Simulation summary

- ZrMoSeTe3 (P3m1): HSE06 density of states within about 0.4 eV of the Fermi level 0.204 states/eV per atom
- CaMgIn (P31m): PBEsol density of states within about 0.4 eV of the Fermi level 0.565 states/eV per atom
- Cu2Al3 (P-3m1), Hf substituting for Al (11-fold site), 1 in 27: r²SCAN+SOC density of states within about 0.4 eV of the Fermi level 0.267 states/eV per atom
- Pd3Sn2S2 (I213): PBEsol density of states within about 0.4 eV of the Fermi level 0.371 states/eV per atom
- Ca3Ir4Sn4 (I-43m): LDA (VWN) density of states within about 0.4 eV of the Fermi level 0.472 states/eV per atom
- LaYGa2 (P4/mmm): r²SCAN density of states within about 0.4 eV of the Fermi level 0.503 states/eV per atom
- Ba2ScZrO6 (Fm-3m), C substituting for O, 1 in 18: r²SCAN density of states within about 0.4 eV of the Fermi level 0.071 states/eV per atom
- V2Pd9Bi (P4/mmm), neutral vanadium on the Pd site (site 2 of 4), 24-atom supercell: PBEsol density of states within about 0.4 eV of the Fermi level 1.006 states/eV per atom, spin polarisation near the Fermi level 22.58 %, net spin moment of the cell 2.075 μB, largest spin moment on one atom 0.570 μB
- GaAl3N2As2 (Pm), neutral Ga vacancy, 32-atom supercell: PBEsol density of states within about 0.4 eV of the Fermi level 0.206 states/eV per atom
- MgSnIn4S8 (R3m), Tl substituting for In (4-fold site), 1 in 8: MGGAC density of states within about 0.4 eV of the Fermi level 0.072 states/eV per atom
- Pd13Te3 (Fd-3m), P incorporated on the Te sublattice (site 1 of 2), sublattice concentration 1/6: r²SCAN+SOC density of states within about 0.4 eV of the Fermi level 0.566 states/eV per atom
- rock salt InP (Fm-3m), Zr incorporated on the In sublattice, sublattice concentration 1/16: r²SCAN density of states within about 0.4 eV of the Fermi level 0.402 states/eV per atom
- Nb2Pt3S6Se4 (P3m1): rVV10 density of states within about 0.4 eV of the Fermi level 0.357 states/eV per atom
- V6Ge2P (P31m): r²SCAN+D3(BJ) density of states within about 0.4 eV of the Fermi level 0.828 states/eV per atom
- Mg9In2Sn (P4/mmm), neutral Mg vacancy (site 2 of 4), 24-atom cell: r²SCAN density of states within about 0.4 eV of the Fermi level 0.394 states/eV per atom
- Ti15AgC16 (Im-3m): SCAN+rVV10 density of states within about 0.4 eV of the Fermi level 0.181 states/eV per atom
- LaHfNbN3 (P21/m): vdW-DF-C09 density of states within about 0.4 eV of the Fermi level 0.333 states/eV per atom
- La3PdGa3Ge2 (P-62m): SCAN+rVV10 density of states within about 0.4 eV of the Fermi level 0.414 states/eV per atom
- NbVFe2 (P4/mmm), neutral Nb vacancy, 32-atom supercell: r²SCAN+rVV10 (remark: doubtful) density of states within about 0.4 eV of the Fermi level 0.854 states/eV per atom, spin polarisation near the Fermi level 10.37 %, net spin moment of the cell 18.82 μB, largest spin moment on one atom 2.473 μB
- Ta3W2Mo (Pm), neutral W vacancy (8-fold site), 36-atom supercell: r²SCAN density of states within about 0.4 eV of the Fermi level 0.794 states/eV per atom
- Ca2PdIn (P4/mmm), neutral Ca-on-Pd antisite, 32-atom cell: vdW-DF-cx density of states within about 0.4 eV of the Fermi level 0.574 states/eV per atom
- Sr2Rh4NiSb3 (P-4m2), neutral Sr vacancy, 30-atom supercell: PBEsol density of states within about 0.4 eV of the Fermi level 0.777 states/eV per atom, spin polarisation near the Fermi level -7.07 %, largest spin moment on one atom 0.435 μB
- Zr2Rh3Si (R-3m), As incorporated on the Si sublattice, sublattice concentration 1/4: r²SCAN+SOC density of states within about 0.4 eV of the Fermi level 0.654 states/eV per atom
- Sc6ZnSe5 (C2/m), neutral Sc vacancy (site 2 of 2), 36-atom cell: r²SCAN+SOC density of states within about 0.4 eV of the Fermi level 0.393 states/eV per atom
- TiCuAl (Amm2): r²SCAN density of states within about 0.4 eV of the Fermi level 0.513 states/eV per atom, spin polarisation near the Fermi level -3.19 %, largest spin moment on one atom 1.198 μB
- LiIrPb2O6 (R3), Mg incorporated on the Li sublattice, sublattice concentration 1/4: OFR2 density of states within about 0.4 eV of the Fermi level 0.393 states/eV per atom
- Ag2Cu7Al3 (Imm2), neutral Al vacancy (next to 2 Ag and 10 Cu), 36-atom supercell: r²SCAN+D4 density of states within about 0.4 eV of the Fermi level 0.286 states/eV per atom
- pyrite-type RhO2: TM density of states within about 0.4 eV of the Fermi level 0.660 states/eV per atom
- Si6GeSn5 (Cm): HISS density of states within about 0.4 eV of the Fermi level 0.048 states/eV per atom
- TiVSi4 (C2/m): AM05 density of states within about 0.4 eV of the Fermi level 0.486 states/eV per atom
- BaPtSnGe2 (I4mm), neutral Ge on the Pt site, 25-atom supercell: LDA density of states within about 0.4 eV of the Fermi level 0.344 states/eV per atom
- Hf3TaS2Te3Se3 (Pm): r²SCAN+rVV10 density of states within about 0.4 eV of the Fermi level 0.338 states/eV per atom